Simulation summary

NaMg5 in P6/mmm / SevenNet-l3i5 (machine-learned potential) / lowest ω_opt(Γ) (< 0 if imaginary) 14.03 cm^-1
HfNb₂NiSi₄ in Pm / MACE-MPA-0 (machine-learned potential) / lowest ω_opt(Γ) (< 0 if imaginary) 87.22 cm^-1
B2 HfRu, -1.5% uniaxial strain along [111] / DFT (PBEsol) / lowest ω_opt(Γ) (< 0 if imaginary) 170.5 cm^-1
CoTaTiW in F4̄3m / HSE06 hybrid DFT / lowest ω_opt(Γ) (< 0 if imaginary) 179.8 cm^-1
AsU in P6₃/mmc / MACE-MPA-0 (machine-learned potential) / lowest ω_opt(Γ) (< 0 if imaginary) 48.27 cm^-1
Au₃O₄P in I4̄2m / SevenNet-0 (machine-learned potential) / lowest ω_opt(Γ) (< 0 if imaginary) -114.3 cm^-1
BaLuCuS2Se in Cmcm / PET-OMat-S (machine-learned potential) / lowest ω_opt(Γ) (< 0 if imaginary) 37.20 cm^-1
GePZr₃ in Cmcm / DFT (PBEsol) / lowest ω_opt(Γ) (< 0 if imaginary) 85.04 cm^-1
Al₃As₃In₂Sb₂ in Imm2 / PET-OMat-S (machine-learned potential) / lowest ω_opt(Γ) (< 0 if imaginary) 36.57 cm^-1
Cu₄RhTa in F4̄3m / DFT (PBEsol) / lowest ω_opt(Γ) (< 0 if imaginary) 98.73 cm^-1
Ba₅Bi₂OTe in P4/mmm / MACE-MPA-0 (machine-learned potential) / lowest ω_opt(Γ) (< 0 if imaginary) 29.36 cm^-1
Au₃InSn₃ in R3̄ / PET-OMat-S (machine-learned potential) / lowest ω_opt(Γ) (< 0 if imaginary) 13.48 cm^-1
Cu₃NO₃Se in R3c / r2SCAN meta-GGA / lowest ω_opt(Γ) (< 0 if imaginary) 43.50 cm^-1
FeMgSc₂ in P4/mmm / MACE-MPA-0 (machine-learned potential) / lowest ω_opt(Γ) (< 0 if imaginary) 114.8 cm^-1
XeF4 in I4/m / r²SCAN+D3(BJ) / lowest ω_opt(Γ) (< 0 if imaginary) 131.0 cm^-1
O₉Sr₃Ta₂Ti in P3̄m1 / PBEsol+D3(BJ)-ATM / lowest ω_opt(Γ) (< 0 if imaginary) 92.63 cm^-1
Ag₈Ge in I4/mmm / PET-OMAD-S (machine-learned potential) / lowest ω_opt(Γ) (< 0 if imaginary) 81.83 cm^-1
ZrTiCo2 in Fm-3m / N12 / lowest ω_opt(Γ) (< 0 if imaginary) 137.7 cm^-1
Li₃NbO₄ in I4̄2m / MACE-MPA-0+D3(BJ) (machine-learned potential) / lowest ω_opt(Γ) (< 0 if imaginary) 226.5 cm^-1
CaHfN2O8 in P-3 / MACE-MPA-0 (machine-learned potential) / lowest ω_opt(Γ) (< 0 if imaginary) -90.54 cm^-1
C₇H₇ClO₄ in P1̄, at 1 GPa / rVV10 / lowest ω_opt(Γ) (< 0 if imaginary) 47.60 cm^-1
CuFePb in P4/nmm / rVV10 / lowest ω_opt(Γ) (< 0 if imaginary) 58.96 cm^-1
beta-Mg₂Si, +2.4% uniaxial strain along [111] / r2SCAN meta-GGA / lowest ω_opt(Γ) (< 0 if imaginary) 256.6 cm^-1
MgPdZr in P6̄2m / SevenNet-l3i5 (machine-learned potential) / lowest ω_opt(Γ) (< 0 if imaginary) 53.05 cm^-1
CdFePt₂ in P4/mmm / PET-OMat-S (machine-learned potential) / lowest ω_opt(Γ) (< 0 if imaginary) 76.43 cm^-1
Y3Mg4Al2 in C2/m / HSE06 hybrid DFT / lowest ω_opt(Γ) (< 0 if imaginary) 67.82 cm^-1
CdHg₃Se₈Zn₄ in P3m1 / DFT (PBEsol) / lowest ω_opt(Γ) (< 0 if imaginary) 15.74 cm^-1
Ni₄RhTa in F4̄3m / PET-OMat-S (machine-learned potential) / lowest ω_opt(Γ) (< 0 if imaginary) 109.2 cm^-1
Ca₃CoO in Pm3̄m / DFT (PBEsol) / lowest ω_opt(Γ) (< 0 if imaginary) 102.2 cm^-1
Ag₁₂AuSn₃ in Fmm2 / PET-MAD-S 1.6 (machine-learned potential) / lowest ω_opt(Γ) (< 0 if imaginary) 57.34 cm^-1
Cu₂NiSn in P4/nmm / DFT (PBEsol) / lowest ω_opt(Γ) (< 0 if imaginary) 96.24 cm^-1
AgNi₃SbSn₂ in Cm / MACE-MPA-0 (machine-learned potential) / lowest ω_opt(Γ) (< 0 if imaginary) 68.98 cm^-1